Calculated properties

a 5-atom Re cluster on Rh(111), lowest form found, unreacted with the surface
functional: RPBE
remark: the same calculation in r2SCAN+rVV10 missed its lab check
energy per atom to break the cluster up completely into isolated adatoms on the surface: 1.02 eV
single-atom removal energy, referenced to an isolated adatom on the surface: 1.50 eV
E_f/atom, referenced to the bulk metal: 1.43 eV
mean adsorption energy per atom relative to free atoms (positive = exothermic): 5.62 eV
ΔE of fission into supported clusters of size 3 and 2: 1.98 eV

perovskite CaTiO3 with 4 Ca replaced by La and 4 Ti by Sc in a supercell of 8 formula units, single quasirandom supercell with P1 symmetry at zero stress, pseudocubic axes a, b, c from shortest to longest
functional: PBEsol
remark: not checked against measurements; the perovskite cell's tilts and polarity may come from its cation order; includes local shifts around the defects
average a-axis polar displacement of titanium atoms: 0.037 Å
average polar shift of Ti in the b direction: 0.055 Å
average c-axis polar displacement of titanium atoms: 0.024 Å

Ru(0001), with a quarter layer of O in hcp hollows (2×2), band of the skeletal bend at CH bonded to two C and Ru (mixed with the antisymmetric Ru-C stretch of CH bonded to two C and Ru; 3 modes per cell) at the reacting site after the step RuCp2 → C10H9Ru* + H* (RuCp2 dissociates at a C-H bond of a ring), 1.0 nm² cell
functional: r2SCAN+rVV10
remark: such values missed their lab check in r2SCAN+rVV10; the product may have lower forms
ν̃_harm of the band's lowest-wavenumber component: 587 cm⁻¹
harmonic wavenumber of the highest mode in the band: 605 cm⁻¹

gaseous Nb(SH), name: (sulfanyl)niobium
functional: binary-encounter-Bethe (BEB) theory on G0W0 levels//ωB97X-D3(BJ)
remark: not checked against measurements
kiz (Maxwellian, Te = 2 eV): 1.8e-15 m³/s
kiz (Maxwellian, Te = 3 eV): 8.7e-15 m³/s
kiz (Maxwellian, Te = 5 eV): 3.6e-14 m³/s
kiz (Maxwellian, Te = 10 eV): 1.3e-13 m³/s

amorphous Ga-Zn-O with Ga:Zn = 5:1, Ga atom (bonded to 4 O; 3.61 Å from the defect) at interstitial H (charge -1; as H on metal; nearest metals Zn at 1.6 Å, Ga at 1.7 Å, Ga at 3.0 Å, Ga at 3.1 Å and Ga at 3.6 Å)
functional: r2SCAN
remark: such values missed their lab check; a learned potential made the glass; usually not the lowest form at this charge
⁷¹Ga NMR quadrupolar coupling parameter C_Q: -25.3 MHz
asymmetry parameter of the nuclear quadrupole interaction: 0.20

gas-phase abstraction Rh(MeCp)(chd) + O → Rh(cyclo[C(CH2)CHCHCHCH])(chd) + OH, chd: 1,3-cyclohexadiene
functional: ωB97X-D3(BJ)
distance between the C and H atoms of the reacting bond in the first reactant: 1.10 Å
C-H Mayer BO (reacting bond, reactant 1): 0.96
Hirshfeld atomic charge on rhodium in reactant 1: 0.33 e
net atomic charge on the first reactant's reaction-site C from Hirshfeld population analysis: -0.11 e

the gas-phase ligand exchange Co(acac)2 + SiH2I2 → Co(acac)I + SiH2IOC(CH3)(CHC(CH3)(O)), acac: acetylacetonate
functional: transition-state theory with Eckart tunneling on r2SCAN-D4//ωB97X-D3(BJ)
remark: not checked against measurements
log10 k at 100 °C (high-pressure limit, k in cm³ molecule⁻¹ s⁻¹): -18.8
log10 k at 200 °C (high-pressure limit, k in cm³ molecule⁻¹ s⁻¹): -18.3
log10 k at 300 °C (high-pressure limit, k in cm³ molecule⁻¹ s⁻¹): -17.9
log10 k at 400 °C (high-pressure limit, k in cm³ molecule⁻¹ s⁻¹): -17.6

amorphous In-Zn-O with In:Zn = 1:2, O atom (bonded to 2 In and 2 Zn; 3.71 Å from the defect) at interstitial H (charge -1; as a hydroxyl; nearest metals Zn at 2.4 Å, Zn at 2.5 Å, In at 2.9 Å, Zn at 3.0 Å and In at 3.1 Å)
functional: HSE06 on r2SCAN geometries
remark: such values missed their lab check; a learned potential made the glass; it may ionize in a larger cell; metals trap two of the electrons, and in HSE06 such forms are almost never as stable as charge +1; includes a lasting rearrangement of the glass; the sign means little, as η is near 1
C_Q (e²qQ/h) of ¹⁷O: 1.97 MHz